Calculated properties

Crystal & Space group & System & Theory & Change of the net moment by a vacancy [μB] \\
\hline
InZr$_{4}$N$_{3}$ (indium zirconium nitride) & P6$_{3}$/mmc, No. 194 & neutral indium monovacancy & r2SCAN meta-GGA & 1.09 \\
BiMn2O5 & Pbam & neutral O vacancy & r2SCAN meta-GGA & 2 \\
intermetallic BaPtZn & P6$_{3}$/mmc, No. 194 & neutral barium monovacancy & r2SCAN meta-GGA & 0.00 \\
monoclinic Ag2 Hg1 Se2 Sn1 Te2 & C2 & neutral Hg-site vacancy & r2SCAN+rVV10 & 0.00 \\
Ba$_{5}$O$_{4}$ (barium oxide) & I4/m, No. 87 & neutral oxygen monovacancy & r2SCAN+rVV10 & 0.00 \\
wolframite-type MgMoO$_{4}$ & P2/c, No. 13 & neutral oxygen monovacancy & r2SCAN meta-GGA & 0.00 \\
intermetallic TiNiIr$_{2}$ & P4/mmm, No. 123 & neutral nickel monovacancy & r2SCAN meta-GGA & 0.00 \\
AgInSnSe$_{4}$ (silver indium tin selenide) & I$\bar{4}$, No. 82 & neutral selenium monovacancy & r2SCAN+rVV10 & 0.00 \\